Calculated properties

Q: What does r2SCAN with spin–orbit coupling give for rhombohedral Mn3N2 (R-3c, rhombohedral)?
A: The MAE/V is 0.76 MJ/m³ and the E_MAE is 0.085 meV per magnetic atom.

Task: estimate the r2SCAN+rVV10 result for orthorhombic C4H4CdN10 (Pbcn, orthorhombic) (at 300 K).
Answer: κL,a 1.9 W/mK, lattice thermal conductivity along the b axis 2.0 W/mK and c-axis phonon thermal conductivity kph 2.7 W/mK

Task: estimate the r²SCAN result for the 121Sb Mössbauer spectrum of Ba6Si2Sb (Immm).
Answer: mean isomer shift δ with respect to InSb 0.85 mm/s

Task: estimate the G₀W₀@HSE06 result for tetragonal CsAuBr3 perovskite (I4/mmm) (on the r2SCAN+rVV10 structure).
Answer: calculated direct gap Eg^dir 1.14 eV
In experiments on it, the optical gap is 1.6 eV (distorted perovskite, optical reflectivity).

Q: What does HSE06 with spin–orbit coupling give for the junction between In0.125Ga0.875N and In0.375Al0.625N on a (0001) GaN substrate (remark: this method failed a lab check: barrier for holes)?
A: The VBO (In0.125Ga0.875N relative to In0.375Al0.625N) is 0.244 eV.

Q: What does r²SCAN give for the 193Ir Mössbauer spectrum of YRh2Ir3 (P6/mmm)?
A: The Ir quadrupole splitting is -1.61 mm/s, the principal component of the electric field gradient at the iridium site is -10.0 ×10²¹ V/m² and the ηQ(Ir) is 0.49.

Task: estimate the r2SCAN with HSE06 band edges result for a HfSi2/CdTe(001) stack (remark: this method failed a lab check: a barrier's change between two contacts on one III–V crystal; this method failed a lab check: a barrier's change between two nitrides or other such compounds on Si or Ge).
Answer: φBn 0.53 eV and φBp 0.72 eV

Task: estimate the r²SCAN result for the 197Au Mössbauer spectrum of tetragonal Ca2Cu3AuGe4 (P-4m2, tetragonal).
Answer: Au quadrupole splitting -0.33 mm/s, principal component of the electric field gradient at the gold site -3.14 ×10²¹ V/m² and ηQ(Au) 0.00

Task: estimate the HSE result for Pd on the Ti site in amorphous O66.67Ti33.33 (mean over sites) (remark: this method missed its lab check; a learned potential made the glass).
Answer: vertical charge transition level above the VBM, charge -1 to -2 3.52 eV, vertical transition level (-1 → -2), depth below the conduction band minimum 0.72 eV, vertical charge transition level above the VBM, charge -2 to -1 0.97 eV, vertical transition level (-2 → -1), depth below the conduction band minimum 3.27 eV, vertical charge transition level above the VBM, charge -3 to -2 1.88 eV and vertical transition level (-3 → -2), depth below the conduction band minimum 2.37 eV

Q: What does r2SCAN shifted to the HSE06 gap give for rhombohedral Ba3MgIrO6 (R-3c, rhombohedral)?
A: The direct contribution to the absorption coefficient at 589 nm is 15 per μm.

Task: estimate the r²SCAN result for amorphous Ni55Ta17W5P23 (at.%) (remark: a learned potential made the glass; the density missed its lab check).
Answer: mean coordination by solid-angle shells 11.583 and mean bond length by solid-angle shells 2.563 Å

Task: estimate the r2SCAN with spin–orbit coupling result for holes in Ge3As2Te6 (R-3m) (remark: The undoped crystal's own electrons and holes change the coefficient by 10 μV/K or more up to 10¹⁸ per cm³ at 300 K, up to 10¹⁹ at 600 K and up to 10²⁰ at 900 K, and the second set's often at heavier doping and lower temperature too. Those values hang on the gap, and on giving electrons and holes the same relaxation time. r2SCAN usually makes a gap too narrow).
Answer: maximum power factor per unit relaxation time (PF/τ) for Seebeck magnitudes ≥ 100 μV/K at room temperature 29 ×10¹⁰ W/(m K² s)

Q: What does r2SCAN with HSE06 band edges give for antisite Sc on the vanadium sublattice in monoclinic ScVO2(SeO3)2 (P2_1/c, monoclinic) (in the growth that favours it most) (remark: further charges may be stable)?
A: The defect formation energy at the valence band maximum (q = -1) is 5.55 eV, the defect formation energy at the valence band maximum (q = -2) is 7.76 eV and the defect formation energy at the valence band maximum (q = -3) is 11.30 eV.

Task: estimate the HSE06 with spin–orbit coupling result for monoclinic Ba3Si2As4 (C2/c, monoclinic).
Answer: relaxation-time-normalized electrical conductivity of the undoped crystal along its most conductive axis at 600 K 3.5e-05 ×10¹⁸ per Ω m s, second-largest principal value of intrinsic σ/τ at 600 K 3.2e-05 ×10¹⁸ per Ω m s and σ/τ (no doping, third principal direction, T = 600 K) 1.1e-05 ×10¹⁸ per Ω m s

Task: estimate the r²SCAN result for tetragonal Nb5MoMn4 (P4/mmm, tetragonal).
Answer: E_above_hull 87 meV atom⁻¹

Task: estimate the r2SCAN+rVV10 result for monoclinic Rb2IrCl4F2 (C2/m, monoclinic).
Answer: magnitude of the Ir quadrupole coupling constant 799 MHz and frequency of the uppermost Ir NQR line 401 MHz